Computed values

Within r2SCAN+rVV10, the reaction Ta-O-H* + AlMe3 → Ta-O-AlMe2* + CH4 (next cycle's ligand exchange; following O-H* + TaCl5 → O-TaCl4* + HCl and then O-TaCl4* + H2O → O-TaCl3(OH)* + HCl and then O-TaCl3(OH)* + H2O → O-TaCl2(OH)2* + HCl and then O-TaCl2(OH)2* + H2O → O-TaCl(OH)3* + HCl and then O-TaCl(OH)3* + H2O → O-Ta(OH)4* + HCl; the grafted Ta is bonded to one O and one OH of the surface) on (101)-oriented alpha-cristobalite SiO2 with a silanol number of 4.9 OH/nm2 (all single silanols) (1.63 nm² cell) (remark: charges from the smooth valence density) is found to have a Bader charge on the reacting O atom in the transition state of -1.34 e, a Bader charge on the reacting H atom in the transition state of 0.54 e, a Bader charge on the reacting Al atom in the transition state of 2.32 e and a Bader charge on the reacting C atom in the transition state of -0.59 e.
Within HSE06 on r2SCAN geometries, an In atom (bonded to 5 O; 3.97 Å from the defect) at an O vacancy (charge +2; the missing O was bonded to 4 Zn; nearest metals Zn at 1.5 Å, Zn at 1.9 Å, Zn at 2.8 Å, Zn at 2.9 Å and Zn at 3.0 Å) in amorphous ternary oxide containing indium and zinc in a mole ratio of 1 to 3 (remark: such values missed their lab check, which had only other elements; a learned potential made the glass; includes a lasting rearrangement of the glass) is found to have a ¹¹⁵In C_Q of 131 MHz.
A Pd_Mg center in cubic magnesia (space group Fm-3m) (net spin 2 μB at charge 0 and 1 μB at charge -1) was studied in HISS (remark: such values missed their lab check), where its Eem for electron capture at q = 0 (vertical, if radiative) equals 1.44 eV, its vertical excitation energy from the defect level to the CBM, initial charge state -1 equals 4.36 eV, its vertical transition energy for radiative hole capture, initial charge state -1 equals 3.45 eV and its vertical valence-band-to-defect transition energy, initial charge 0 equals 6.37 eV.
Tc on Si's site in 4H-SiC (space group P63mc) (4H polytype, charge 0, spin 1/2, on the quasi-cubic site of Si, about C1 symmetry, nucleus: C with 3 Si at 1.87 to 1.89 Å and 1 Tc at 1.97 Å, 1.97 Å from the atom with the most spin, mean of 2 alike) was studied in r2SCAN on HSE06 geometries, where its Voronoi spin population of the atom equals 0.018 electrons.
A Ga atom (with a share of the trapped electrons; neighbours O at 1.79, 1.91 and 2.03 Å; nearest metal Ga at 2.43 Å; 1.8 Å from the defect) at an O vacancy (charge 0; the missing O was bonded to 1 In and 2 Ga; nearest metals Ga at 1.3 Å, Ga at 1.8 Å, In at 2.4 Å, Ga at 3.3 Å and Ga at 3.6 Å) in amorphous ternary oxide containing indium and gallium in a mole ratio of 1 to 5 was studied in LAK ΔSCF on r2SCAN geometries (remark: not checked against measurements; a learned potential made the glass), where its Ga 2p BE shift vs. mean Ga BE of the defect-free film equals -1.09 eV.
An O atom (bonded to 2 In and 2 Zn; 3.73 Å from the defect) at interstitial H (charge +1; as a hydroxyl; nearest metals Zn at 2.3 Å, Zn at 2.3 Å, In at 2.5 Å, In at 2.6 Å and In at 2.7 Å) in amorphous In-Zn oxide (In:Zn = 5:1) was studied in LAK on r2SCAN geometries (remark: such values missed their lab check; a learned potential made the glass), where its ¹⁷O C_Q equals -1.44 MHz.
Ru(0001), with a quarter layer of O in hcp hollows (2×2), after adsorbing 15.9 F per nm² (1.01 nm² cell) was studied in r2SCAN+rVV10 (remark: a rebuilt layer, which a real surface needn't reach), where its number of broken back bonds per cell equals 20.
A Cl atom (bonded to Mo; one of 2 alike) of intact adsorbed MoO2Cl2 on AlN(0001) with 75% OH and 25% H2O on the top-layer Al sites (coverage 1.00 per nm²) was studied in PBEsol ΔSCF on r2SCAN+rVV10 geometries (remark: not checked against measurements; the slab has an unscreened polarization field; the surface is metastable, as it has a lower form; less sure, as electrons probably drifted into a level that the hole pulls down), where its ΔBE(Cl 2p3/2) vs. Cl bonded to Mo in MoO2Cl2(g) equals -2.72 eV.